formula  system  functional  average interatomic distance in the bonds that stretch [angstrom]  bond-parallel Cartesian force constant k∥ between the two bonded atoms [eV/Å²]
α-cristobalite SiO2(101) surface with 4.9 single silanol groups per nm²  band of the O-H stretch of OH bonded to Hf and Si (one mode per cell) at the reacting site before the step O-Hf(NEtMe)(OH)2* + H2O → O-Hf(OH)3* + HNEtMe (earlier: Hf(NEtMe)4 binds at O-H and loses NEtMe as HNEtMe, then H2O replaces the grafted group's NEtMe with OH, releasing HNEtMe (twice)), supercell cross-section 1.6 nm²  r2SCAN+rVV10  0.968  46.8